At the LDA level, Ca3Tl2Cd (P-3m1) shows a longitudinal sound speed in the polycrystalline material of 3.329 km s⁻¹, a S-wave velocity of the polycrystalline material of 1.883 km s⁻¹ and a θD^el of 210.3 K.